With r2SCAN meta-GGA, we obtain for BaScZn4 (P6/mmm) a unscreened plasma energy of free electrons of 3.15 eV, a least unscreened plasma energy over polarisations of 1.53 eV, a lowest plasmon of 10.98 eV, a plasmonic quality −ε1/ε2 at 633 nm of 0.15, a sunlight absorbed by an opaque piece of 44 % and a daylight through a 10 nm film of 33 %.

With r2SCAN+rVV10, we obtain for Au$_2$Bi$_3$ (C2/c, no. 15) a unscreened plasma energy of free electrons of 4.78 eV, a least unscreened plasma energy over polarisations of 4.39 eV, a lowest plasmon of 10.67 eV, a plasmonic quality −ε1/ε2 at 633 nm of 1.1, a sunlight absorbed by an opaque piece of 24 % and a daylight through a 10 nm film of 21 %.

With r2SCAN meta-GGA, we obtain for Cu2Au (I4/mmm) a unscreened plasma energy of free electrons of 8.43 eV, a least unscreened plasma energy over polarisations of 8.25 eV, a plasmonic quality −ε1/ε2 at 633 nm of 1.5, a sunlight absorbed by an opaque piece of 20 %, a daylight through a 10 nm film of 41 % and a width of hyperbolic range of 0.00 eV.

With r2SCAN meta-GGA, we obtain for TiMnCoRh (F$\bar{4}$3m, no. 216) a unscreened plasma energy of free electrons of 3.17 eV, a lowest plasmon of 11.88 eV, a sunlight absorbed by an opaque piece of 45 %, a daylight through a 10 nm film of 11 % and a mean interband ε2 from 800 to 2500 nm of 21.

Calculations on La$_2$Pd$_6$AlB (R$\bar{3}$m, no. 166) with r2SCAN meta-GGA yield a unscreened plasma energy of free electrons of 2.90 eV, a least unscreened plasma energy over polarisations of 2.72 eV, a lowest plasmon of 9.34 eV, a sunlight absorbed by an opaque piece of 46 %, a daylight through a 10 nm film of 28 % and a width of hyperbolic range of 0.00 eV.

With r2SCAN meta-GGA, we obtain for Dy$_5$Mg$_{24}$ (I$\bar{4}$3m, no. 217) a unscreened plasma energy of free electrons of 2.71 eV, a lowest plasmon of 11.28 eV, a plasmonic quality −ε1/ε2 at 633 nm of 1.0, a sunlight absorbed by an opaque piece of 27 %, a daylight through a 10 nm film of 26 % and a mean interband ε2 from 800 to 2500 nm of 56.

Calculations on Y$_2$PtCu$_3$ (Pmm2, no. 25) with r2SCAN meta-GGA yield a unscreened plasma energy of free electrons of 4.78 eV, a least unscreened plasma energy over polarisations of 3.94 eV, a lowest plasmon of 12.11 eV, a plasmonic quality −ε1/ε2 at 633 nm of 0.76, a sunlight absorbed by an opaque piece of 35 % and a daylight through a 10 nm film of 38 %.

With r2SCAN meta-GGA, we obtain for Sc$_3$Pt$_2$CuIn$_3$ (P$\bar{6}$2m, no. 189) a unscreened plasma energy of free electrons of 3.87 eV, a least unscreened plasma energy over polarisations of 2.53 eV, a lowest plasmon of 12.32 eV, a plasmonic quality −ε1/ε2 at 633 nm of 0.00, a sunlight absorbed by an opaque piece of 42 % and a daylight through a 10 nm film of 22 %.